DFT results

* Si(111) terminated with one F per outermost Si atom, etch step (*Si)3SiF + F(g) → (*Si)2SiF2 + *Si• (F• breaking the Si-Si back bond), 1.15 nm² cell: r2SCAN+rVV10 (remark: its electronic state is in doubt) new Si–F bond length in the product 1.60 Å
* a-Si$_2$N$_2$O with coverages of 1.7 nm⁻² for NH$_2$, 3.4 nm⁻² for OH and 3.4 nm⁻² for NH, etch step (*NH)2(*O)SiF + HF(g) → (*NH)(*O)SiF2 + *NH2 (HF breaking the Si-N back bond), at the Si that starts bonded to F at 1.59, O at 1.64, N at 1.69 and N at 1.71 Å, whose 1.71 Å bond breaks, 1.18 nm² cell: r2SCAN+rVV10 (remark: its edge-sharing tetrahedra may be unusually reactive; one patch of a glass that a learned potential made; one site of one small amorphous model; the surface is metastable, as it has a lower form) new Si-F bond length in the product 1.58 Å, new N-H bond length in the product 1.01 Å
* Si$_{0.5}$Ge$_{0.5}$(100)-2×1 capped with one F per dimer atom, etch step (*Ge)2SiF2 + F2(g) → (*Ge)SiF3 + *GeF (F2 breaking the Si-Ge back bond; once the site has reacted with 1 F2), at a site where one Si atom starts bonded to F at 1.58, F at 1.59, Ge at 2.37, Ge at 2.37 Å, 1.22 nm² cell: r2SCAN+rVV10 (remark: one random arrangement of the alloy) new Si–F bond length in the product 1.61 Å, new Ge–F bond length in the product 1.86 Å
* a-Si$_3$N$_4$ slab carrying 4.3 F and 4.3 NH per nm² of surface, etch step (*N)2SiF2 + HF(g) + NH3(g) → (*N)SiF3 + *NH + NH3(g) (HF breaking the Si-N back bond, with NH3 as the proton's relay; once the site has reacted with 1 HF), at the Si that starts bonded to F at 1.58, F at 1.58, N at 1.72 and N at 1.74 Å, whose 1.72 Å bond breaks, 1.16 nm² cell: r2SCAN+rVV10 (remark: its edge-sharing tetrahedra may be unusually reactive; one patch of a glass that a learned potential made; one site of one small amorphous model; the surface is metastable, as it has a lower form) new Si-F bond length in the product 1.57 Å, new N-H bond length in the product 1.01 Å